Simulation summary

Calculations on CdZn2F6 (C2/m) with r²SCAN shifted to the HSE06 gap yield a principal refractive index at 589 nm (18° from a) of 1.50, a RI at 589 nm (47° from the c axis) of 1.50 and a refractive index at 589 nm for light polarized along b of 1.51.